Calculated properties

| Crystal | Symmetry | System | Theory | Result |
|---|---|---|---|---|
| rhombohedral ordered Mg0.5Zn0.5O | R3m | (11-20) facet, 9.7 Å film | PBE0@PBE | ionisation energy 7.42 eV |
| monoclinic HfSnGeSiO8 | C2 | - | HSE06@PBE | computed energy band gap 5.19 eV |